Calculated properties

The Si-Y pair (SiAl–YAl) in AlN (charge 0, spin 1/2, about C1 symmetry, nucleus: Al with 4 N at 1.86 to 1.96 Å, 2.97 Å from the atom with the most spin) was studied in PBEsol on HSE06 geometries (remark: the isotropic part lacks core polarization), where its isotropic ²⁷Al hyperfine coupling a equals 17.0 MHz and its axial ²⁷Al hyperfine coupling b (A∥ = a + 2b) equals 5.91 MHz.

Within DD-PBE0 on HSE06 geometries, Be on Al's site in α-Al2O3 in R-3c (charge 0, spin 1/2, about C1 symmetry, nucleus: Al with 6 O at 1.85 to 1.97 Å, 3.35 Å from the atom with the most spin) (remark: the isotropic part lacks core polarization) is found to have an isotropic ²⁷Al hyperfine coupling a of -4.18 MHz and an axial ²⁷Al hyperfine coupling b (A∥ = a + 2b) of 0.46 MHz.